Relaxed structures from a DFT study of gaseous Hf(OMe)4(OMe2); name: (dimethyl ether)tetramethoxohafnium

They can include metastable forms and fragments. An ion may have rearranged or come apart. Learned potentials proposed many of the starting structures.

The neutral form of Hf(OMe)4(OMe2) (6 C, 18 H, 1 Hf and 5 O atoms, singlet), relaxed in ωB97X-D3(BJ):
30
pbc="F F F"
Hf 0.178 -0.015 -0.162
C 2.395 2.173 -1.315
O 1.466 1.255 -0.839
H 3.425 1.863 -1.062
H 2.224 3.174 -0.877
H 2.33 2.269 -2.415
C -0.785 2.519 1.469
O -0.821 1.179 1.068
H -0.625 2.599 2.56
H -1.74 3.025 1.233
H 0.026 3.079 0.967
C -0.656 -0.267 -3.238
O -0.719 -0.481 -1.859
H -1.624 0.106 -3.623
H -0.422 -1.206 -3.773
H 0.12 0.477 -3.502
C 2.787 -1.56 0.849
O 1.425 -1.298 0.675
H 3.037 -1.645 1.923
H 3.07 -2.512 0.362
H 3.416 -0.759 0.418
C -1.283 -1.833 2.094
O -1.416 -1.516 0.708
C -2.773 -1.267 0.335
H -1.887 -2.724 2.328
H -0.22 -2.039 2.269
H -1.611 -0.978 2.709
H -3.16 -0.392 0.882
H -2.772 -1.069 -0.744
H -3.385 -2.156 0.559

The cation of Hf(OMe)4(OMe2) (6 C, 18 H, 1 Hf and 5 O atoms, charge +1, doublet), relaxed in ωB97X-D3(BJ):
30
pbc="F F F"
Hf -0.174 0.339 -0.038
C -0.033 1.095 -3.227
O -0.005 0.544 -1.93
H 0.359 2.124 -3.217
H 0.588 0.489 -3.908
H -1.065 1.109 -3.613
C 2.235 0.271 2.294
O 1.452 -0.444 1.298
H 1.847 0.047 3.297
H 3.289 -0.026 2.204
H 2.118 1.336 2.072
C 0.249 3.428 1.034
O 0.192 2.072 0.662
H 0.432 4.059 0.15
H 1.066 3.591 1.756
H -0.7 3.735 1.503
C -3.292 -0.134 0.875
O -1.915 -0.127 0.573
H -3.55 0.732 1.505
H -3.886 -0.093 -0.052
H -3.55 -1.057 1.419
C 0.787 -2.503 -1.683
O 0.133 -1.975 -0.501
C -0.103 -2.875 0.509
H 1.769 -2.912 -1.404
H 0.894 -1.662 -2.377
H 0.148 -3.283 -2.12
H -0.863 -2.542 1.22
H 1.524 -1.404 1.426
H 0.054 -3.932 0.276

The neutral form of Hf(OMe)3(OMe2) (5 C, 15 H, 1 Hf and 4 O atoms, doublet), relaxed in ωB97X-D3(BJ):
25
pbc="F F F"
Hf -0.005 0.486 -0.23
C 0.506 3.462 -1.588
O 0.326 2.207 -1.016
H 0.866 4.19 -0.839
H -0.442 3.843 -2.007
H 1.248 3.42 -2.407
C 0.637 1.39 2.861
O 0.124 0.802 1.707
H 0.67 2.492 2.773
H 0.013 1.142 3.741
H 1.664 1.036 3.072
C 1.758 -1.086 -2.481
O 0.81 -0.77 -1.51
H 2.723 -1.373 -2.023
H 1.946 -0.233 -3.159
H 1.417 -1.938 -3.1
C -1.325 -2.603 -0.362
O -1.003 -1.539 0.534
C -1.79 -1.578 1.725
H -2.377 -2.523 -0.683
H -0.657 -2.506 -1.225
H -1.164 -3.571 0.142
H -1.458 -0.746 2.355
H -2.859 -1.466 1.477
H -1.628 -2.539 2.242

The cation of Hf(OMe)3(OMe2) (5 C, 15 H, 1 Hf and 4 O atoms, charge +1, singlet), relaxed in ωB97X-D3(BJ):
25
pbc="F F F"
Hf 0.375 0.268 -0.042
C -0.447 2.956 -1.769
O -0.23 1.757 -1.051
H -1.503 3.015 -2.077
H 0.19 2.979 -2.667
H -0.212 3.824 -1.135
C 1.482 1.093 2.955
O 0.917 0.653 1.735
H 0.888 0.706 3.797
H 2.515 0.725 3.046
H 1.483 2.193 2.995
C 2.652 -1.481 -1.67
O 1.605 -0.83 -0.978
H 2.339 -2.502 -1.937
H 3.548 -1.537 -1.033
H 2.896 -0.93 -2.591
C -2.526 -0.906 -0.724
O -1.42 -0.916 0.214
C -1.532 -1.919 1.254
H -3.458 -0.718 -0.173
H -2.339 -0.091 -1.436
H -2.567 -1.873 -1.246
H -0.662 -1.803 1.914
H -2.457 -1.743 1.822
H -1.537 -2.919 0.796

The anion of Hf(OMe)3(OMe2) (5 C, 15 H, 1 Hf and 4 O atoms, charge -1, singlet), relaxed in ωB97X-D3(BJ):
25
pbc="F F F"
Hf -0.363 -1.424 -0.138
C -1.202 -4.641 -0.341
O -0.833 -3.314 -0.254
H -1.982 -4.797 -1.114
H -0.339 -5.285 -0.61
H -1.606 -5.013 0.622
C -2.672 0.966 -0.438
O -1.648 0.05 -0.297
H -2.298 2.007 -0.352
H -3.166 0.873 -1.425
H -3.449 0.828 0.34
C 2.818 -0.604 0.367
O 1.467 -0.786 0.153
H 3.322 -1.547 0.662
H 3.325 -0.231 -0.546
H 3.004 0.133 1.176
C 0.839 2.631 -0.903
O 0.436 3.357 0.244
C 0.383 2.525 1.39
H 1.858 2.216 -0.779
H 0.836 3.332 -1.753
H 0.158 1.789 -1.115
H 0.036 3.145 2.231
H -0.305 1.674 1.247
H 1.382 2.114 1.633
